Task: estimate the transition-state theory on rev-vdW-DF2//r2SCAN+rVV10 result for the reaction Hf(NMe2)4 → Hf(NMe2)3* + NMe2* (Hf(NMe2)4 = tetrakis(dimethylamido)hafnium) at a full inhibitor layer of ethanethiol (bound by EtSH → C2H5S* + ½ H2; 6.1 per nm²) on clean W(110) (1.48 nm² cell, gas at 10 Pa) (remark: not checked against measurements; from a constrained structure, not a true saddle; the final products' energy is unknown; the inhibitors move aside, over an unknown barrier; with estimated vibrations).
Answer: log10 of the net rate per site in s⁻¹, ignoring competing reactions (150 °C) -50.2, log10 of the net rate per site in s⁻¹, ignoring competing reactions (250 °C) -41.9 and log10 of the net rate per site in s⁻¹, ignoring competing reactions (350 °C) -36.3

Task: estimate the transition-state theory on r2SCAN+rVV10 result for the reaction Ru(tmm)(CO)3 → Ru(tmm)(CO)2* + CO* (Ru(tmm)(CO)3 = tricarbonyl(trimethylenemethane)ruthenium) at a full inhibitor layer of benzenethiol (bound by PhSH → C6H5S* + ½ H2; 5.4 per nm²) on clean Cu(111) (1.48 nm² cell, gas at 10 Pa) (remark: not checked against measurements; a surface atom is drawn up, over an unknown barrier; from a constrained structure, not a true saddle; the final products' energy is unknown; with estimated vibrations).
Answer: log10 of the net rate per site in s⁻¹, ignoring competing reactions (150 °C) -34.2, log10 of the net rate per site in s⁻¹, ignoring competing reactions (250 °C) -27.8 and log10 of the net rate per site in s⁻¹, ignoring competing reactions (350 °C) -23.4

Q: What does transition-state theory on optB88-vdW//r2SCAN+rVV10 give for the reaction CF3C2H4SH → C3H4F3S* + H* (by S-H scission, on the surface's metal atoms) on bare TiN(100) (1.16 nm² cell, gas at 10 Pa) (remark: r2SCAN+rVV10 missed its lab check on sticking probabilities; a structure isn't fully relaxed; assumes that the H is carried off)?
A: The log10 of the net rate per site in s⁻¹, ignoring competing reactions (150 °C) is 4.2, the log10 of the net rate per site in s⁻¹, ignoring competing reactions (250 °C) is 3.6, the log10 of the net rate per site in s⁻¹, ignoring competing reactions (350 °C) is 3.0 and the log10 of the net rate per site in s⁻¹, ignoring competing reactions (450 °C) is 2.5.

Task: estimate the transition-state theory on optB88-vdW//r2SCAN+rVV10 result for the reaction O-H* + Ru(C6H6)(chd) → O-Ru(C6H6)(chd·H)* (Ru(C6H6)(chd) = (benzene)(1,3-cyclohexadiene)ruthenium) on a-Ta₂O₅ with a surface OH coverage of 4.7 per nm² (1.27 nm² cell, gas at 10 Pa) (remark: r2SCAN+rVV10 missed its lab check on sticking probabilities; a lower path may exist; one patch of a glass that a learned potential made; the path runs on past a lower product; the product can fall back, so it assumes a further step that takes 1 s; the slab has a lower form).
Answer: log10 of the net rate per site in s⁻¹, ignoring competing reactions (150 °C) -6.0, log10 of the net rate per site in s⁻¹, ignoring competing reactions (250 °C) -6.7, log10 of the net rate per site in s⁻¹, ignoring competing reactions (350 °C) -8.0 and log10 of the net rate per site in s⁻¹, ignoring competing reactions (450 °C) -9.0